First-principles data

compound & space group & case & theory & remark & principal ⁹¹Zr hyperfine value (smallest in size) [MHz] & principal ⁹¹Zr hyperfine value (middle in size) [MHz] & principal ⁹¹Zr hyperfine value (largest in size) [MHz] \\
\hline
m-zirconium dioxide & - & Mg_Zr-Ge_Zr, charge -1, spin 1/2, about C1 symmetry, nucleus: Zr with 7 O at 2.05 to 2.31 Å, 3.64 Å from the atom with the most spin & HSE06 & this charge is never the stable one; the isotropic part is numerically unsure by about 3 MHz; the isotropic part lacks core polarization & 0.49 & 3.39 & 3.78 \\
HfZrO4 & Pc & Al on Zr's site next to interstitial H, polar orthorhombic phase, Hf and Zr in alternate (001) planes, charge +1, spin 1/2, about C1 symmetry, nucleus: Zr with 7 O at 2.04 to 2.25 Å, 2.04 Å from the atom with the most spin & HSE06 & a lower, rearranged state exists; the isotropic part is numerically unsure by about 3 MHz; the isotropic part lacks core polarization & 13.1 & 14.0 & 15.5 \\